{"compound": "ordered BaRh2GeAs0.5P0.5", "space_group": "Amm2, #38", "method": "HSE06 hybrid DFT", "transverse elastic wave velocity in the polycrystal [km s⁻¹]": 2.532, "Debye temperature from elastic wave velocities [K]": 303.6}
{"compound": "Zn3CdO8", "space_group": "R-3", "method": "MACE-MPA-0 (machine-learned potential)", "transverse elastic wave velocity in the polycrystal [km s⁻¹]": 2.825, "Debye temperature from elastic wave velocities [K]": 426.6}
{"compound": "ordered Sn0.125Si0.875", "space_group": "Amm2, #38", "method": "r2SCAN meta-GGA", "transverse elastic wave velocity in the polycrystal [km s⁻¹]": 4.464, "Debye temperature from elastic wave velocities [K]": 526.8}
{"compound": "InGaS2", "space_group": "Pmn21", "method": "PET-OMAD-S (machine-learned potential)", "transverse elastic wave velocity in the polycrystal [km s⁻¹]": 2.154, "Debye temperature from elastic wave velocities [K]": 255.0}
{"compound": "Sc6Se5S", "space_group": "P-62m, #189", "method": "SevenNet-l3i5 (machine-learned potential)", "transverse elastic wave velocity in the polycrystal [km s⁻¹]": 2.701, "Debye temperature from elastic wave velocities [K]": 329.4}
{"compound": "In4NPSbAs", "space_group": "I-4", "method": "DFT (PBEsol)", "transverse elastic wave velocity in the polycrystal [km s⁻¹]": 2.220, "Debye temperature from elastic wave velocities [K]": 253.4}
{"compound": "Al2GaSbAs2", "space_group": "Imm2, #44", "method": "DFT (PBEsol)", "transverse elastic wave velocity in the polycrystal [km s⁻¹]": 2.868, "Debye temperature from elastic wave velocities [K]": 325.7}
{"compound": "ordered Ta0.5Nb0.5PtPd4", "space_group": "C2/m, #12", "method": "MACE-MPA-0 (machine-learned potential)", "transverse elastic wave velocity in the polycrystal [km s⁻¹]": 2.443, "Debye temperature from elastic wave velocities [K]": 325.4}
{"compound": "ZrTiGe", "space_group": "P4/nmm", "method": "DFT (PBEsol)", "transverse elastic wave velocity in the polycrystal [km s⁻¹]": 3.249, "Debye temperature from elastic wave velocities [K]": 414.3}
{"compound": "magnesium mercury beryllium sulfide MgHgBeS3", "space_group": "Imm2, #44", "method": "DFT (PBEsol)", "transverse elastic wave velocity in the polycrystal [km s⁻¹]": 2.258, "Debye temperature from elastic wave velocities [K]": 277.3}
{"compound": "AuK5I2Br2", "space_group": "Cm, #8", "method": "PET-OMAD-S (machine-learned potential)", "transverse elastic wave velocity in the polycrystal [km s⁻¹]": 1.351, "Debye temperature from elastic wave velocities [K]": 133.1}
{"compound": "FeRuGa6", "space_group": "Pmn21", "method": "DFT (PBEsol)", "transverse elastic wave velocity in the polycrystal [km s⁻¹]": 3.095, "Debye temperature from elastic wave velocities [K]": 403.1}